Calculated properties

Task: estimate the mBJ result for CdIn2SiO6 in R-3.
Answer: computed bandgap energy 3.10 eV

Q: What does WC give for ordered AlP0.6As0.4 in R3m (biaxial ε∥ = +1.2%, (0001) plane)?
A: The computed bandgap energy is 1.34 eV.

Q: What does DFT (LDA) give for SrMgAg in P4/nmm?
A: The computed bandgap energy is 0.00 eV.

Task: estimate the hybrid DFT (HSE06) result for HfSn2O6 in P-31m (uniaxial strain ∥ [0001]: -1.2%).
Answer: computed bandgap energy 4.82 eV

Q: What does HSE12 give for Pd5SiP in P4/mmm?
A: The computed bandgap energy is 0.00 eV.

Q: What does DFT (r2SCAN) give for Cd2Mg3ZnTe6 in P1?
A: The computed bandgap energy is 2.08 eV.

Task: estimate the hybrid DFT (HSE06) result for Li in Im-3m (uniaxial strain ∥ [001]: +1.2%).
Answer: computed bandgap energy 0.00 eV
When unstrained Li (bcc, Im-3m) is measured, the band gap is 0 eV (a metal, no gap).

Q: What does hybrid DFT (HSE06) give for ordered Sr0.5Ca0.5F in R-3m?
A: The computed bandgap energy is 0.00 eV.

Q: What does DFT (r2SCAN) give for Co2Al2Si in P-3m1 (uniaxial strain ∥ [0001]: +2%)?
A: The computed bandgap energy is 0.00 eV.

Q: What does PBEsol+DMFT give for NbAlC in P4/nmm?
A: The computed bandgap energy is 0.00 eV.

Task: estimate the RS-DDH result for Ba2SrCdS4 in Cmmm.
Answer: computed bandgap energy 2.61 eV

Task: estimate the hybrid DFT (HSE06) result for ordered Mg0.5Zn0.5S in Cm.
Answer: computed bandgap energy 3.82 eV

Task: estimate the hybrid DFT (HSE06) result for SrPdF6 in Fm-3m.
Answer: computed bandgap energy 4.55 eV

Q: What does HSE12+SOC give for CsRbPtC2 in P3m1?
A: The computed bandgap energy is 1.89 eV.

Task: estimate the DFT (LDA) result for MnSnN2 in I-42d (remark: not the ground state).
Answer: computed bandgap energy 0.00 eV

Task: estimate the hybrid DFT (HSE06) result for Ag2HgGeTe4 in I-42m (biaxial ε∥ = +1.5%, (100) plane).
Answer: computed bandgap energy 0.19 eV

Q: What does hybrid DFT (HSE06) give for Ba2NH in P-3m1?
A: The computed bandgap energy is 2.38 eV.

Task: estimate the DD-PBE0 result for 2H-YCuO2 in P63/mmc (+1% biaxial strain in the (0001) plane, other dimensions held).
Answer: computed bandgap energy 4.39 eV
In experiments on unstrained YCuO2 (phase not stated), the optical gap is 3.5 eV.

Task: estimate the DFT (LDA) result for Y2CS in R3m.
Answer: computed bandgap energy 0.28 eV

Q: What does B1WC give for GaAl3As3Sb in P3m1 (biaxial ε∥ = +1.2%, (0001) plane)?
A: The computed bandgap energy is 0.91 eV.

Q: What does DFT (LDA) give for TiNiCoAl in F-43m?
A: The computed bandgap energy is 0.00 eV.

Task: estimate the BLYP result for IrPtSi in F-43m.
Answer: computed bandgap energy 0.00 eV

Q: What does optB86b-vdW give for Ti4Co7Ni in P2/m?
A: The computed bandgap energy is 0.00 eV.

Q: What does hybrid DFT (HSE06) give for GeSbAs2 in Cm?
A: The computed bandgap energy is 0.00 eV.

Task: estimate the AM05 result for HfRuCoGa in F-43m.
Answer: computed bandgap energy 0.00 eV

Task: estimate the HSE12s result for FeAu2Sb in I4/mmm (remark: not the ground state).
Answer: computed bandgap energy 0.00 eV

Q: What does HSE12 give for ZrGe in Cmcm?
A: The computed bandgap energy is 0.00 eV.
When ZrGe (Pnma) is measured, the band gap is 0 eV (metallic, no gap).

Q: What does HISS give for RuCu8 in I4/mmm (under 9 GPa pressure)?
A: The computed bandgap energy is 0.00 eV.

Q: What does rev-vdW-DF2 give for AuGaSe2 in P1?
A: The computed bandgap energy is 0.75 eV.

Task: estimate the HSE12s result for HfIr in P4/mmm (lattice fixed to that of NbIr).
Answer: computed bandgap energy 0.00 eV

Task: estimate the hybrid DFT (HSE06) result for B2NP in I-42d (under 1.5 GPa pressure).
Answer: computed bandgap energy 3.43 eV

Task: estimate the N12-SX result for Sr3GeO4 in Amm2.
Answer: computed bandgap energy 3.13 eV